First-principles data

Compound; Space group; System; experimental value; Theory; Remark; Result
FeNi₆; Immm; -; -; SevenNet-0 (machine-learned potential); -; incompressibility 184 GPa
Heusler-type trimanganese silicide; -; -; ordered moment 2 μB (Heusler type, for Mn, Mn I site, approximate); GGA-PBEsol; doubtful; "DOS within ~0.4 eV of E_F 0.957 states/eV per atom; degree of spin polarisation around E_F 65.06 %; max. atomic spin moment m_s 2.200 μ_B"
Tl₃TaS₃Se; R3m; neutral S-site vacancy, vs. pure elements, 32 atoms/cell; -; r²SCAN+SOC; -; formation energy E_f 4.1 eV
TaMoSe₄; Pmma; 2D slab, 4-layer-thick film; -; vdW-DF2; -; DOS within ~0.2 eV of E_F 0.619 states/eV per atom
Ta₅VCrGa; Pmm2; -; -; GGA-PBEsol; -; volume 16 A^3/atom
Ba₄SiGe₃N₈; P4̄; -; -; r²SCAN50; doubtful: it includes the strain energy of another functional's geometry; alloy formation enthalpy from the I4̄2d parent compounds BaSiN₂ and BaGeN₂ 9.599 meV per atom
MnPd₂Pt₂Zn₃; Pmmm; -; -; r²SCAN+rVV10; -; volume 14 A^3/atom
trizinc diantimonide; P1̄; (1 0 0) face, 4.2 Å slab; -; HSE06; -; calculated E_g (direct) 1.649 eV
TaMo₃; Fm3̄m; (1 1 0) face, 11.2 Å slab; -; GGA-PBEsol; -; surface energy γ 3.1 J/m^2
Ca2Cu3; P-3m1; (11-20) surface, 8.2 Å film; -; vdW-DF-cx; -; DOS within ~0.2 eV of E_F 0.509 states/eV per atom
ZrTi2Sn2S10; C2/m; sheet, 1 layer; -; SOGGA; -; calculated E_g (direct) 0.875 eV
Ba3Au4Al4; I-42m; Sr substituting for Ba, 1 in 9; -; GGA-PBEsol; -; DOS within ~0.4 eV of E_F 0.631 states/eV per atom
KAu2PSe4; I222; -; -; r²SCAN+D3(BJ); -; calculated energy gap 1.2 eV
Cd₆S₄SeTe; R3; neutral S-site vacancy (site 1 of 2), vs. pure elements, 24 atoms/cell; -; mBEEF; doubtful: it includes the strain energy of another functional's geometry; formation energy E_f 2.7 eV
H₆AlO₄I; C2/c; Te incorporated on the I sublattice, site fraction 1/4; -; r²SCAN; -; substitution energy E_sub 2.4 eV
Zr₃TiSeTe₇; P3m1; neutral antisite Se on the Te sublattice (site 7 of 7), 36-atom simulation cell; -; LDA; -; DOS within ~0.4 eV of E_F 0.441 states/eV per atom